First-principles data

## In2Al5N4As3 in Cm
OFR2 results
density of states within about 0.4 eV of the Fermi level: 0.097 states/eV per atom

## IrRuCu2Al4 in P3m1
SOGGA results
formation energy: -0.35 eV per atom

## AgAuInBS4 in I-4
GAM results
hole mass (harmonic mean over directions): 0.965 m_e

## Ge4SSeTe2 in R-3m
PET-MAD-S 1.6 (machine-learned potential) results
remark: without LO-TO splitting
highest zone-center phonon: 232 cm⁻¹

## ordered Ge1.5Sn1.5C in Pmm2
r²SCAN results
density: 6.173 g/cm³
mean distance to the nearest neighbour: 2.310 Å
lattice constant a: 3.247 Å
lattice constant b: 3.369 Å
lattice constant c: 14.71 Å
mean distance from the Sn site to its first shell of neighbours: 2.865 Å

## CdS in R3m
r²SCAN results
lattice constant a: 4.160 Å
lattice constant c: 40.66 Å
density: 4.724 g/cm³
mean distance to the nearest neighbour: 2.545 Å
observed: CdS (wurtzite, zincblende): density = 4.82 g/cm³ (300 K)

## AlSCl in P3m1
TASK results
calculated smallest direct gap: 5.621 eV

## Sc2RuNi in P4/mmm
r2SCAN+rVV10 results
formation energy: -0.60 eV per atom